Computed values

LDA predicts that Sr2MnFeO6 (space group #123) (under biaxial strain of +1.5% in the (001) plane) has a magnetic moment of 0.64 μB per atom. Experiment gives Pt3Fe (Pm-3m) an ordered moment of 3.3 μB (for Fe). PBE predicts that isoferroplatinum (Pt3Fe) (remark: not the ground state) has an elastic constant C12 of 185.8 GPa, an elastic constant C44 of 100.2 GPa, a largest spin moment on one atom of 3.312 μB, a Poisson's ratio (Hill average) of 0.339, a longitudinal speed of sound in a polycrystal of 4.335 km/s and a transverse speed of sound in a polycrystal of 2.140 km/s. PBEsol predicts that Ti2N2O (space group #139) has an elastic Debye temperature of 509.3 K. PBE0@PBE predicts that HfZrO4 (space group #7) (+0.5% [100] uniaxial strain) has a computed smallest direct gap of 6.479 eV.